Computed values

We ran r2SCAN-L on a selenium-for-bromine substitution (Se_{Br}) (site 1 of 2) in WRb2ClBr5 [I4mm] (1 in 20) and found that its density of states within about 0.4 eV of the Fermi level is 0.726 states/eV per atom.
We ran BEEF-vdW on Sr2Au [I4/mcm] and found that its density of states within about 0.4 eV of the Fermi level is 0.794 states/eV per atom.
We ran r2SCAN on a lead-for-bismuth substitution (Pb_{Bi}) in BiZrHf [Pnma] (1 in 8) and found that its density of states within about 0.4 eV of the Fermi level is 0.751 states/eV per atom.
We ran HSE06 on Mn3TeO8 [P2] and found that its density of states within about 0.4 eV of the Fermi level is 0.051 states/eV per atom, its spin polarisation near the Fermi level is 100 % and its largest spin moment on one atom is 3.538 μB.
When Nb substituting for Cu in TiCu2Al [Fm-3m] (1 in 16) is calculated with PBEsol, the density of states within about 0.4 eV of the Fermi level is 0.502 states/eV per atom.
We ran WC on Pt2LaCa2 [I4/mmm] and found that its density of states within about 0.4 eV of the Fermi level is 0.635 states/eV per atom.
When a neutral Sn-on-La antisite (site 1 of 2) in La8Sn5Te [I-4] (28-atom cell) is calculated with HISS, the density of states within about 0.4 eV of the Fermi level is 0.536 states/eV per atom.
When Sn3Au2In2 [I4mm] is calculated with MS-B86bl, the density of states within about 0.4 eV of the Fermi level is 0.400 states/eV per atom.
We ran r2SCAN on a neutral Al vacancy (13-fold site) in LaIr2CoAl4 [R-3m] (32-atom cell) and found that its density of states within about 0.4 eV of the Fermi level is 0.491 states/eV per atom.
When an oxygen-for-nitrogen substitution (O_{N}) (site 1 of 2) in MoNb4HfN6 [R3] (1 in 24) is calculated with HSE06, the density of states within about 0.4 eV of the Fermi level is 0.090 states/eV per atom.
When neutral nitrogen at an interstitial site (N_{i}) in ZrHf3C2Te2 [P3m1] (32-atom cell) is calculated with r2SCAN, the density of states within about 0.4 eV of the Fermi level is 0.246 states/eV per atom.
When a manganese-for-titanium substitution (Mn_{Ti}) in Cu5Ti [F-43m] (1 in 4) is calculated with r2SCAN, the density of states within about 0.4 eV of the Fermi level is 0.545 states/eV per atom, the spin polarisation near the Fermi level is -0.75 % and the largest spin moment on one atom is 4.165 μB.
When Ti6C5F [C2/m] is calculated with HSE06, the density of states within about 0.4 eV of the Fermi level is 0.245 states/eV per atom.
We ran r2SCAN on a neutral vacancy on the aluminum sublattice (V_{Al}) (next to 11 Al and 4 Cu) in Al8Cu3Ru [C222] (36-atom cell) and found that its density of states within about 0.4 eV of the Fermi level is 0.358 states/eV per atom.
We ran PBEsol on neutral hydrogen at an interstitial site (H_{i}) in Ga7PdY2 [P4mm] (30-atom cell) and found that its density of states within about 0.4 eV of the Fermi level is 0.299 states/eV per atom.
When TaNb4CN4 [I4mm] is calculated with r2SCAN+SOC (remark: doubtful: the average over energy may be far from the value at the Fermi level itself, and can even change the other way), the density of states within about 0.4 eV of the Fermi level is 0.372 states/eV per atom.